First-principles data

- bcc Ta(111) on a hexagonal MoTe2(0001) substrate: r²SCAN+rVV10 (remark: this method failed a lab check: work of separation) work per unit area to separate the interface into two free surfaces 1.38 J m⁻²
- Ni2Si on Si(111), with segregated Sn: r²SCAN γ_int 0.72 J m⁻²
- interface between largely disordered BeNb and a-HfSiO4, interfacial oxygen 2 nm⁻²: r²SCAN (remark: a learned potential made the glass) vacuum work function of the electrode cleaved from the insulator 3.922 eV, work of adhesion Wad for rigid separation 2.376 J m⁻²
- interface between crystalline W3Ti and a-HfO2, interfacial oxygen 7 nm⁻²: r²SCAN (remark: a learned potential made the glass) vacuum work function of the electrode cleaved from the insulator 5.376 eV, work of adhesion Wad for rigid separation 2.679 J m⁻²
- Al in place of Si at the interface of Ti3SiC2(0001) on 4H-SiC(0001), 3.05×10¹⁴ per cm²: r²SCAN (remark: a lone dopant may differ; an idealized interface; this method failed its lab check on Si and Ge) change in n-type Schottky barrier height (doped − undoped) 1.06 eV
- C49-TiSi2 on GaAs(110): r²SCAN with HSE06 band edges (remark: this method failed a lab check: a barrier's change between two contacts on one III–V crystal; this method failed a lab check: a barrier's change between two nitrides or other such compounds on Si or Ge) Schottky barrier height for electrons 0.37 eV, Schottky barrier height for holes 0.85 eV
- Lu3Si5 on ZnTe(001): r²SCAN with HSE06 band edges (remark: this method failed a lab check: a barrier's change between two contacts on one III–V crystal; this method failed a lab check: a barrier's change between two nitrides or other such compounds on Si or Ge) Schottky barrier height for electrons 1.24 eV, Schottky barrier height for holes 0.72 eV
- Ni3Si/c-BN(110): r²SCAN with HSE06 band edges (remark: this method failed its lab check) Schottky barrier height for electrons 2.99 eV, Schottky barrier height for holes 2.79 eV
- c-BN(110) on a fcc Cu(110) substrate: r²SCAN+rVV10 (remark: this method missed its lab check) static relative permittivity of the film normal to the interface 7.14
- interface of BaSnO3 with LaScxLu1−xO3 (x = 0.5) grown on LaSc0.5Lu0.5O3(001): a dielectric-dependent hybrid+SOC (remark: this method failed a lab check: barrier for electrons) conduction band offset Ec(second layer) − Ec(first layer) 3.945 eV
- ScNi2Ga/ZnO(10-10): r²SCAN γ_int -2.56 J m⁻²
- hexagonal Ru(10-11) on an orthorhombic InGaN2(010) [wurtzite (10-10)] substrate: r²SCAN+rVV10 shortest interfacial contact distance 2.09 angstrom, interfacial dipole 0.94 eV
- D022 NbGa3(001) on a monoclinic As2Te3(001) substrate: r²SCAN+rVV10 (remark: this method failed a lab check: work of separation) work per unit area to separate the interface into two free surfaces 1.38 J m⁻²
- Ni(001) on HfSiO4(101): r²SCAN+rVV10 interfacial distance 1.99 angstrom
- rhombohedral TlBiTe2(10-14) on an orthorhombic Sr2PdO3(001) substrate: r²SCAN+rVV10 with HSE06 band edges conduction band offset Ec(film) − Ec(substrate) -1.16 eV
- Ce(001) on YF3(001) (β-YF3 structure): r²SCAN+rVV10 interfacial distance 2.06 angstrom
- Fm-3m Ca(100) on F-43m NbRuSb(100): r²SCAN+rVV10 shortest interfacial contact distance 3.05 angstrom, interfacial dipole -0.99 eV
- Ge→Si substitution at the TiGe2(010)/Ge(001) junction interface, 1.24×10¹⁴ per cm²: r²SCAN (remark: the contact is strongly strained; an idealized interface; this method failed its lab check) energy change on moving the impurity from bulk germanium to the interface -0.07 eV, E_seg (relative to bulk TiGe2) -0.02 eV, partitioning energy (bulk TiGe2 minus bulk Ge) -0.04 eV
- Pd(111) on MgTiO3(10−14): r²SCAN+rVV10 (remark: this method failed a lab check: a work of adhesion's change between two substrates) reversible work per unit area to separate the interface into two free surfaces 1.09 J m⁻², Wad (capped at 2γ_metal) 1.09 J m⁻², equilibrium wetting angle θeq 115 degrees
- interface between crystalline Ti3HfN4 and a-ZrO2, interfacial oxygen 2 nm⁻²: r²SCAN (remark: a learned potential made the glass) vacuum work function of the electrode cleaved from the insulator 4.437 eV, work of adhesion Wad for rigid separation 3.588 J m⁻²
- Cmce P(010) on P63/mmc InGaO3(10-12): r²SCAN+rVV10 work per unit area to separate the interface into two free surfaces 0.62 J m⁻², shortest interfacial contact distance 1.57 angstrom, interfacial dipole -0.91 eV
- hexagonal TaSi2(10-11) on an orthorhombic Ca2Si(001) substrate: r²SCAN+rVV10 (remark: this method failed a lab check: work of separation) work per unit area to separate the interface into two free surfaces 2.05 J m⁻²
- trigonal Rb2PtC2(10-10) on a cubic SrTiO3(110) substrate: r²SCAN+rVV10 work per unit area to separate the interface into two free surfaces 0.51 J m⁻², shortest interfacial contact distance 2.68 angstrom, interfacial dipole -1.93 eV
- P-6m2 LiPd(10-11) on Fd-3m La2Hf2O7(110): r²SCAN+rVV10 (remark: this method failed a lab check: work of separation) work per unit area to separate the interface into two free surfaces 0.91 J m⁻²
- NbIr on O-terminated diamond(001): r²SCAN with HSE06 band edges (remark: this method failed its lab check) Schottky barrier height for electrons 3.16 eV, Schottky barrier height for holes 2.13 eV
- α-Pt2Si(101) on a bcc Mo(110) substrate: r²SCAN+rVV10 work per unit area to separate the interface into two free surfaces 3.78 J m⁻², shortest interfacial contact distance 2.58 angstrom, contact potential difference 0.33 eV
- Au/SiGe(110): r²SCAN with HSE06 band edges (remark: this method failed a lab check: a barrier's change between two contacts on one III–V crystal; this method failed a lab check: a barrier's change between two nitrides or other such compounds on Si or Ge) Schottky barrier height for electrons 0.79 eV, Schottky barrier height for holes 0.24 eV
- tetragonal BaSrTi2O6(110) [perovskite (100)] on an orthorhombic Sr3Sn2O7(100) substrate: r²SCAN+rVV10 with HSE06 band edges valence band offset Ev(film) − Ev(substrate) 0.40 eV, conduction band offset Ec(film) − Ec(substrate) -0.43 eV
- Ta5Si3 on AlSb(110): r²SCAN γ_int 1.42 J m⁻²
- interface of InxGa1−xAs (x = 0.0625) with In0.125Al0.875As0.875P0.125 grown on GaAs(110): HSE06+SOC conduction band offset Ec(second layer) − Ec(first layer) 0.147 eV, valence band offset Ev(first layer) − Ev(second layer) 0.513 eV, calculated Eg(first layer) 1.203 eV, calculated Eg(second layer) 1.863 eV
- S in Ag: r²SCAN dγ_SF/dc -2.523 mJ/m² per at.%, SFE of the pure metal 18.212 mJ/m², misfit volume ΔV 1.370 Å^3
- Sb in place of Si at the interface of WSi2(110) on Si(001), 1.12×10¹⁴ per cm²: r²SCAN (remark: a nearly equal site gives another shift; an idealized interface; this method failed its lab check) change in n-type Schottky barrier height (doped − undoped) -0.14 eV